Simulation summary

We ran r2SCAN-D4//ωB97X-D3(BJ) on the gas-phase dissociative electron attachment e⁻ + LaMeCl2 → LaMeCl + Cl⁻ (remark: not checked against measurements) and found that its 0 K thermochemical limit for the reaction is 1.68 eV.